First-principles data

[HSE06] germanium disulfide (GeS2) in #122, substitutional Pd impurity at the Ge site, 1 in 10 (remark: doubtful: it includes the strain energy of another functional's geometry): substitution energy = 2.9 eV
[r2SCAN+D3(BJ)-ATM] Al3Ga2Sr2Ba in #194, substitutional Tl impurity at the Ga site, 1 in 8: substitution energy = 0.3 eV
[r2SCAN] C-type lutetium pyrosilicate, substitutional Sn impurity at the Lu site, 1 in 6: substitution energy = 7.3 eV
[AM05] Ga2LaSr in #2, substitutional Ge impurity at the Ga site (8-fold site), 1 in 16 (remark: doubtful: it includes the strain energy of another functional's geometry): substitution energy = -0.6 eV
[PBEsol] AlGaNP in #115, substitutional Sn impurity at the Al site, 1 in 8: substitution energy = 2.0 eV
[BEEF-vdW] ZrNbZn6 in P4/mmm, Ag substituting for Zn (next to 4 Nb and 8 Zn), 1 in 24: substitution energy = 0.9 eV
[MACE-MPA-0 (machine-learned potential)] Ag2ScSr in #123, substitutional Au impurity at the Ag site, 1 in 16: substitution energy = -1.0 eV
[SevenNet-l3i5 (machine-learned potential)] Cu3Au-type Pt3Cr, substitutional Ir impurity at the Pt site, 1 in 24: substitution energy = 0.3 eV